r²SCAN predicts that the (001) titanium digermanide surface in Fddd (C54 structure, axes b < a < c, 17.5 Å slab, cut between atomic planes 2.19 Å apart, with Ti and Ge outermost on both sides, reconstructed in a cell of 5.04 × 8.63 Å, for the Ge atom 0.13 Å below the outermost atom) (remark: the slab may have begun to change phase, so it may depend on the thickness) has a Bader charge of -0.64 e and a shortest Ge-Ge distance of 2.404 Å.